{"compound": "BaTiO3-based perovskite alloy with 2 Y on the Ba sublattice and 2 Al on the Ti sublattice per 8 formula units", "system": "single special quasi-random structure, zero-stress relaxed, space group Cm (No. 8), pseudocubic axes with a ≤ b ≤ c, monodomain, 0 K, constant-strain conditions", "method": "DFT (PBEsol)", "remark": "the same calculation in r2SCAN+rVV10 missed its lab check; the cell is polar, so this may be a frozen ferroelectric's response; its symmetry isn't settled", "mean static permittivity": 68.4, "static permittivity along a": 85.8, "static permittivity along b": 85.8, "static permittivity along c": 33.6}
{"compound": "Al/V co-substituted Pca2₁ HfO2 (Al on 9.38% of cation sites, V on 9.38% of cation sites)", "system": "zero stress, one Hf26Al3V3O64 special quasirandom structure (SQS)", "method": "DFT (PBEsol)", "remark": "linear only in small fields", "mean static permittivity (at fixed strain)": 38.4, "static permittivity along the long axis a (at fixed strain)": 44.0, "static permittivity along b (at fixed strain)": 29.7, "static permittivity along the polar axis c (at fixed strain)": 41.5}
{"compound": "Pca2₁ ZrO2 with 3.12% V on cation sites and 1.56% N on anion sites", "system": "zero stress, one Zr31VO63N special quasirandom structure (SQS)", "method": "hybrid DFT (HSE06)", "mean static permittivity (at fixed strain)": 25.5, "static permittivity along the long axis a (at fixed strain)": 21.2, "static permittivity along b (at fixed strain)": 27.4, "static permittivity along the polar axis c (at fixed strain)": 27.9}
{"compound": "tetragonal P42/nmc HfO2 with Ho substituting 12.5% of the cation sites and charge-compensating vacancies on 3.12% of the O sites", "system": "zero stress, one Hf28Ho4O62 special quasirandom structure (SQS)", "method": "DFT (r2SCAN)", "remark": "the same calculation in r2SCAN+rVV10 missed its lab check; the tetragonal cell is distorted, and is tetragonal only on average; the cell is held, and may deform if free", "mean static permittivity (at fixed strain)": 35.3, "lowest principal static permittivity (at fixed strain)": 30.0, "middle principal static permittivity (at fixed strain)": 31.8, "highest principal static permittivity (at fixed strain)": 44.3}
{"compound": "vacancy-compensated K-doped Pca2₁ HfO2, K on 6.25% of cation sites and vacancies on 4.69% of O sites", "system": "zero stress, one Hf30K2O61 special quasirandom structure (SQS)", "method": "DFT (LDA)", "remark": "the polar phase is strongly distorted", "mean static permittivity (at fixed strain)": 22.4, "static permittivity along the long axis a (at fixed strain)": 20.3, "static permittivity along b (at fixed strain)": 22.7, "static permittivity along the polar axis c (at fixed strain)": 24.3}
{"compound": "polar orthorhombic (Pca21) HfO2 with Si on 3.12% of the cation sites and Ce on 3.12% of the cation sites", "system": "stress-free, one quasi-random Hf30SiCeO64 cell", "method": "DFT (LDA)", "mean static permittivity (at fixed strain)": 22.3, "static permittivity along the long axis a (at fixed strain)": 19.5, "static permittivity along b (at fixed strain)": 24.4, "static permittivity along the polar axis c (at fixed strain)": 22.9}
{"compound": "rutile-based superlattice of TiO2 and ZrO2 layered parallel to the (100) plane", "system": "7:1 cation-plane layering, stress-free cell, P2 symmetry, ideal rutile cell axes, single domain at 0 K under fixed strain", "method": "r2SCAN+rVV10 with PBEsol's Born charges and ε∞", "remark": "this method missed its lab check; the rutile cell can't hold a distortion that may lower it; functionals disagree on whether it's polar; the cell is polar, so this may be a frozen ferroelectric's response; undoped rutile TiO2 comes out much too soft", "mean static permittivity": 1250, "static permittivity normal to the layers": 164, "static permittivity along a": 164, "static permittivity along b": 232, "static permittivity along c": 3350}
{"compound": "monoclinic P21/c Hf0.75Zr0.25O2 with 3.12% cation-site Mg doping and 1.56% of O sites vacant for charge compensation", "system": "zero stress, one Hf23Zr8MgO63 special quasirandom structure (SQS)", "method": "DFT (PBEsol)", "mean static permittivity (at fixed strain)": 18.4, "lowest principal static permittivity (at fixed strain)": 15.4, "middle principal static permittivity (at fixed strain)": 19.1, "highest principal static permittivity (at fixed strain)": 20.6}
{"compound": "tetragonal (P42/nmc) HfO2 with Sc on 6.25% of the cation sites and P on 6.25% of the cation sites", "system": "stress-free, one quasi-random Hf28Sc2P2O64 cell", "method": "DFT (PBEsol)", "remark": "the same calculation in r2SCAN+rVV10 missed its lab check; the tetragonal cell is distorted, and is tetragonal only on average; the cell is held, and may deform if free; linear only in small fields", "mean static permittivity (at fixed strain)": 39.1, "lowest principal static permittivity (at fixed strain)": 26.9, "middle principal static permittivity (at fixed strain)": 33.6, "highest principal static permittivity (at fixed strain)": 57.0}
{"compound": "(Mg + W)-doped rutile TiO2 (16-f.u. cell, Ti sites substituted with 1 Mg and 1 W)", "system": "lowest-total-energy arrangement found, relaxed lattice and positions, Fmm2, b ≥ a in ideal rutile axes, uniform single domain at 0 K, cell held fixed", "method": "DFT (LDA)", "remark": "the same calculation in r2SCAN+rVV10 missed its lab check; functionals disagree over twofold along one direction; functionals disagree on how polar it is; undoped rutile TiO2 comes out much too soft", "mean static permittivity": 204, "static permittivity along a": 180, "static permittivity along b": 180, "static permittivity along c": 251}
{"compound": "polar orthorhombic (Pca21) HfO2 with Mg on 3.12% of the cation sites, compensating vacancies on 1.56% of the O sites and uncompensated vacancies on 1.56% of the O sites", "system": "stress-free, one quasi-random Hf31MgO62 cell", "method": "DFT (LDA)", "remark": "not checked against measurements", "mean static permittivity (at fixed strain)": 21.1, "mean optical permittivity": 5.27, "static permittivity along the long axis a (at fixed strain)": 18.7, "static permittivity along b (at fixed strain)": 22.9, "static permittivity along the polar axis c (at fixed strain)": 21.7}
{"compound": "P21/c monoclinic ZrO2 with cation-site La (6.25%) and anion-site Cl (3.12%)", "system": "zero stress, one Zr30La2O62Cl2 special quasirandom structure (SQS)", "method": "hybrid DFT (HSE06)", "mean static permittivity (at fixed strain)": 20.8, "lowest principal static permittivity (at fixed strain)": 17.8, "middle principal static permittivity (at fixed strain)": 21.9, "highest principal static permittivity (at fixed strain)": 22.8}